Simulation summary

HSE06-D3//r2SCAN+rVV10 gives Hf(NEtMe)4 adsorbed on amorphous SiO2 with 4.1 F per nm² (coverage 0.69 per nm², intact) (remark: not checked against measurements; one small patch, and a learned potential made the glass; the surface is metastable, as it has a lower form) an adsorption energy (negative if bound) of -1.40 eV.